Calculations on a substitutional Sn impurity at the Ga site (SnGa) in orthorhombic GaAu₂BaGe [Cmme, #67] (1 in 6) with DFT-PBEsol yield a density of states within about 0.4 eV of the Fermi energy of 0.478 states/eV per atom.

Calculations on orthorhombic SnMgKCsS₄ [I222, #23] with r2SCAN+rVV10 yield a ΔE_mix vs. I4̄2m Cs₂MgSnS₄ and I4̄2m K₂MgSnS₄ of 13.19 meV atom⁻¹.

Calculations on a neutral C vacancy defect (VC) in monoclinic HgC₄N₂H₄Br₂ [C2/m, #12] (26-atom cell) with DFT (LDA) yield a maximum local spin moment of 0.587 μ_B.

With DFT-r2SCAN, we obtain for tetragonal In₂Zr₉Mg [P4/mmm, #123] a density of states within about 0.4 eV of the Fermi energy of 0.900 states/eV per atom.

With DFT-r2SCAN, we obtain for triclinic Ga₄AlN₃As₂ [P1, #1] an average electron effective mass of 0.12 mₑ.

With HSE12s, we obtain for a (111) slab of cubic RuCa₂H₆ [Fm3̄m, #225] (4.1 Å film) a VBM depth below vacuum of 4.72 eV.

With DFT-PBEsol, we obtain for a neutral W vacancy defect (VW) in trigonal MoWC [P3̄m1, #164] (24-atom cell) a density of states within about 0.4 eV of the Fermi energy of 0.488 states/eV per atom.

Calculations on the (11-20) surface of MgBe2Zn2S5 [R3m] (7.3 Å film) with SevenNet-l3i5 (machine-learned potential) yield a specific surface energy of 0.37 J/m^2.

With DFT-PBEsol, we obtain for a neutral La-on-Sc antisite defect (LaSc) in tetragonal Sc₂La₂Ge₂N [I4/mmm, #139] (35-atom cell) a density of states within about 0.4 eV of the Fermi energy of 0.624 states/eV per atom.

With SCAN+rVV10, we obtain for the (100) surface of CaPtGe [Imm2] (10.8 Å film) a density of states within about 0.2 eV of the Fermi energy of 0.394 states/eV per atom.

With DFT-r2SCAN, we obtain for a (100) slab of tetragonal AgZrHf [I4mm, #107] (8.0 Å film) an average nearest-neighbor distance of 2.949 Å, a distance between the top and bottom atomic planes of the slab of 6.364 Å and a minimum atomic pair distance r_min of 2.870 Å.

Calculations on a neutral native In interstitial (Inᵢ) in trigonal Al₅In₃N₆P₂ [P3m1, #156] (64-atom cell, from the pure elements) with PET-OMat-S (machine-learned potential) yield a formation enthalpy of 4.50 eV.

Calculations on a substitutional As impurity at the Sb site (AsSb) (next to 4 Ga) in orthorhombic ordered Ga₀.₇₅Al₀.₂₅Sb [Amm2, #38] (1 in 16) with DFT-r2SCAN yield a lattice parameter a of 4.333 Å, a unit cell dimension b of 8.653 Å, a lattice constant c of 12.22 Å, a doped-site bond distance d_avg, averaged over the 4 nearest neighbours of 2.517 Å and a relative change in mean atomic volume of -1.371 %.

With r2SCAN+D3(BJ), we obtain for monoclinic RhSeSO₈ [Cm, #8] a net magnetic moment μ of 0.09 μ_B/atom.

Calculations on cubic In₄Ag₈Y₃Ce [Pm3̄m, #221] with PET-OMat-S (machine-learned potential) yield a ΔEf of -0.36 eV/atom.

Calculations on triclinic ordered Cd₀.₇₅Hg₀.₂₅S [P1, #1] with DFT-HSE06 yield a calculated widest band gap in the vicinity of the Fermi level of 1.680 eV and a calculated E_LUMO − E_HOMO of 1.680 eV.